Calculated properties

Task: estimate the DFT-PBEsol result for diffusion of the interstitial C along the coincidence interface of C54 TiSi2(001) with bcc Ta(110) (matched at 6:15 surface cells, rotated by 10.7°, Ta strained by 1.6% and 0.2%, with a the shortest axis and c the longest) (remark: the same calculation in r2SCAN missed its lab check; an idealized interface; the defect probably lies lower away from the interface).
Answer: segregation energy of the defect from the TiSi2 lattice interior (negative = trapped at the boundary) -3.06 eV

Q: What does DFT-PBEsol give for interstitial O diffusion along the (113) twin boundary in C54-type TiSi2 (with a the shortest axis and c the longest) (remark: not checked against measurements)?
A: The segregation energy of the defect from the TiSi2 lattice interior (negative = trapped at the boundary) is -2.05 eV.

Task: estimate the RPBE result for diffusion of the interstitial H along the coincidence interface of C54 TiSi2(001) with Ta-terminated WC-type TaN(0001) (matched at 7:19 surface cells, rotated by 4.2°, TaN strained by -1.2% and -1.8%, with a the shortest axis and c the longest) (remark: the same calculation in r2SCAN missed its lab check; an idealized interface; not relaxed in its magnetic state).
Answer: segregation energy of the defect from the TiSi2 lattice interior (negative = trapped at the boundary) -0.64 eV